First-principles data

compound, space group, functional, ΔH_f [eV/atom]
Co4IrPtNi2Al8, Fmm2, PBEsol, -0.69